First-principles data

Crystal; Space group; Functional; ΔE_f [eV atom⁻¹]
cubic CoNiBeSi; F4̄3m; r2SCAN; -0.5